With transition-state theory on ωB97M-V//r2SCAN+rVV10, we obtain for tricarbonyl(trimethylenemethane)ruthenium adsorbed on a full inhibitor layer of trimethoxy(phenyl)silane (bound by SiPh(OMe)3 + H* → SiC8H11O2* + CH4O; 2.1 per nm²) on a-SiO2 slab with 4.1 surface OH per nm² (supercell area 1.45 nm², p_gas = 10 Pa) (remark: not checked against measurements; one patch of a glass that a learned potential made; the slab has a lower form; with estimated vibrations) a base-10 logarithm of the equilibrium fractional coverage of the intact adsorbate at 250 °C, without reactions of -7.4.